First-principles data

Si<sub>52</sub>N<sub>56</sub>H<sub>16</sub> model of Si-rich a-SiN:H with 13% hydrogen content, reaction Si-N + HF → Si-F + H-N of one molecule with one Si-N bond, transition state for attack at the Si of one SiN4 unit, on a typical 1.75 Å bond whose leaving N is shared by 3 Si at 118° and 127° to it | r2SCAN+rVV10 (remark: the glass is a bond-switching model; the attacked bond doesn't fully break; a higher saddle may lie on the way) | imaginary vibrational frequency with the remaining glass atoms frozen 169 1/cm | distance between the attacked Si and the leaving N 1.88 Å | Si–F distance (attacked atom to the molecule's F) 2.17 Å | r(F_mol···H_transferred) 1.47 Å | r(leaving N···transferred H) 1.08 Å
chlorine transfer from adsorbed Al(CH<sub>3</sub>CH(CH<sub>2</sub>)CH<sub>3</sub>)Cl to the Al/Rh-terminated RhAl(110) surface leaving adsorbed Al(CH<sub>3</sub>CH(CH<sub>2</sub>)CH<sub>3</sub>) | rev-vdW-DF2 (remark: this method puts whole depositions too far uphill) | reaction energy at infinite separation of the adsorbed species -0.02 eV
clean (001) surface of monoclinic WO<sub>3</sub>, ordered monolayer of the sulfonic acid C18H38O3S (R-SO3H → RSO3* + H*, R = octadecyl, H* on a surface anion), coverage 1.84 molecules nm⁻², 1 per surface cell | rev-vdW-DF2 (remark: this kind of calculation missed its lab check; such changes were mostly too negative; protons moved, so the layer isn't quite the equation's product) | Φ<sub>coated</sub> − Φ<sub>uncoated</sub> (step in E<sub>vac</sub> at zero band bending) -0.47 eV
amorphous InGaZnO_x (In/Ga/Zn molar ratio 2/3/1), Ga atom (bonded to 4 O; 2.87 Å from the defect) at interstitial H (charge +1; as a hydroxyl; nearest metals Ga at 2.4 Å, In at 2.4 Å, Zn at 2.5 Å, Ga at 2.6 Å and Ga at 2.9 Å) | r²SCAN (remark: not checked against measurements; a learned potential made the glass; without the cell's charged background, about 0.2 eV higher per unit of positive charge; with the core hole its sign may differ) | initial-state Ga 1s core-level shift (CLS) from the mean Ga binding energy in the defect-free film 0.27 eV | initial-state gallium 1s core-electron binding energy minus that of the same atom without the defect 0.09 eV
*Mo(NH<sub>3</sub>)(CO) → *Mo(NH<sub>3</sub>) + *CO on β-Mo<sub>2</sub>N(001) (Mo/N-terminated) | harmonic transition-state theory on optB88-vdW//rev-vdW-DF2 (remark: the same calculation in rev-vdW-DF2 missed its lab check on barriers) | log10 of the rate constant of the forward reaction in s⁻¹ at 200 °C 7.8 | log10 of the rate constant of the forward reaction in s⁻¹ at 300 °C 8.7 | log10 of the rate constant of the forward reaction in s⁻¹ at 400 °C 9.3 | log₁₀(k_−1/s⁻¹), reverse step, per site with θ = 1 for each reacting adsorbate, T = 300 °C 9.4
TiN (space group Fm-3m), cleavage on the (211) plane, both surfaces Ti–N terminated, initial interplanar distance 0.86 Å at the cleavage plane | r²SCAN (remark: not checked against measurements; r2SCAN probably overstates the clean faces' magnetism) | work of cleavage into two relaxed (1×1) surfaces 5.97 J/m^2 | unrelaxed cleavage energy (total for both faces) 8.02 J/m^2 | critical cleavage stress σ<sub>c</sub> for rigid separation 54.0 GPa | crack opening at the maximum of the traction–separation curve 0.6 Å | unrelaxed cleavage energy per broken bond 1.37 eV
Sb-doped layered hexagonal AlN (16.7% of cation sites, layers held flat), fully relaxed, single Al<sub>40</sub>Sb<sub>8</sub>N<sub>48</sub> SQS | r²SCAN (remark: not checked against measurements) | energy difference from the wurtzite phase, E − E<sub>wurtzite</sub> 283.4 meV per formula unit
non-crystalline Ga-Zn oxide of metal composition Ga:Zn = 1:5, Zn atom (bonded to 4 O at 1.93 to 2.14 Å), pristine, quenched model 2 | r2SCAN with semicore states (remark: such values missed their lab check; a learned potential made the glass) | C_Q(⁶⁷Zn) -22.5 MHz